- zinc-blende GaAs (space group F-43m), As on Ga's site next to Sn on Ga's site, charge 0, spin 1/2, about Cs symmetry, nucleus: As with 3 As at 2.51 Å, part of the defect and with the most spin: r²SCAN on HSE06 geometries quadrupole coupling eQVzz/h of ⁷⁵As -200 MHz, net spin on the atom (in its Voronoi cell) 0.353 electrons